Calculated properties

When wurtzite GaN with 8.33% Li and 8.33% Ta on the cation sublattice (cell and ions relaxed to zero stress, single Ga₄₀Li₄Ta₄N₄₈ SQS cell) is calculated with r²SCAN+rVV10, the average Born effective charge of Ga perpendicular to the c axis is 2.69 e, the average cc component of the Born effective charge tensor of Ga is 2.83 e, the average Born effective charge of Li perpendicular to the c axis is 0.95 e, the average cc component of the Born effective charge tensor of Li is 1.12 e, the average Born effective charge of Ta perpendicular to the c axis is 3.96 e and the average cc component of the Born effective charge tensor of Ta is 4.74 e. When w-GaN:Gd with Gd at 33.3% of cation sites ((0001)-oriented film at 0% biaxial strain, single Ga₃₂Gd₁₆N₄₈ special quasirandom structure) is calculated with r²SCAN+rVV10, the average Born effective charge of Ga perpendicular to the c axis is 2.73 e, the average cc component of the Born effective charge tensor of Ga is 2.80 e, the average Born effective charge of Gd perpendicular to the c axis is 3.21 e, the average cc component of the Born effective charge tensor of Gd is 3.46 e, the average Born effective charge of N perpendicular to the c axis is -2.89 e and the average cc component of the Born effective charge tensor of N is -3.02 e.